indium gallium zinc oxide (ZnInGaO₄) (space group R3m, No. 160), substitutional Pt impurity at the Ga site, ordered cell, neutral defect with 1 unpaired spin, defect density 1e20 cm⁻³ | HSE06 (partly with r2SCAN force constants) + T-matrix and Boltzmann transport (remark: the same calculation in r2SCAN missed its lab check; leaves out scattering by the defect's spin or reorientation; the real, disordered material conducts heat much less well) | mean phonon-defect scattering rate from the mass change alone (0.5 THz) 0.019 ns⁻¹ | mean phonon-defect scattering rate from the mass change alone (1 THz) 0.34 ns⁻¹ | mean phonon-defect scattering rate from the mass change alone (1.5 THz) 2.4 ns⁻¹ | mean phonon-defect scattering rate from the mass change alone (2 THz) 8.5 ns⁻¹ | mean phonon-defect scattering rate from the mass change alone (3 THz) 17 ns⁻¹ | mean phonon-defect scattering rate from the mass change alone (4 THz) 45 ns⁻¹
beta-gallia, substitutional Be impurity at the Ga site, tetrahedral Ga position, defect charge +1, defect conc. 1E20/cm³, carrier–phonon scattering omitted | r2SCAN + T-matrix and Boltzmann transport (remark: this method missed its lab check on dopants that give free carriers; the longest shear waves are probably too slow) | mean phonon-defect scattering rate from the mass change alone (1 THz) 0.057 ns⁻¹